First-principles data

Ag1 Mo1 O6 P1 (P2_1/c, #14), O vacancy, Wyckoff position 4e (0.04, 0.16, 0.76), at the chemical potential limit most favorable to the defect by r²SCAN with HSE06 band edges => defect formation enthalpy with the Fermi energy at midgap 1.15 eV
Mg6ZrO8 (Fm-3m), interstitial H by r²SCAN with HSE06 band edges (remark: The perfect crystal gains by a distortion that a defect or a carrier set off in another calculation, so it is probably unstable at 0 K, and these numbers are for the undistorted form) => unpaired electron count at charge +1 0.00, unpaired electron count at charge 0 1, unpaired electron count at charge -1 0.00